DFT results

Formula  Space group  Theory  Remark  Sn₃O₄–Pb₃O₄ mixing energy (P21/c endmembers as reference) [meV per atom]
O4 Pb2 Sn1  No. 1  optB88-vdW  doubtful: it includes the strain energy of another functional's geometry  -49.74
O8 Pb1 Sn5  No. 2  hybrid DFT (HSE06)  doubtful: it includes the strain energy of another functional's geometry  108.2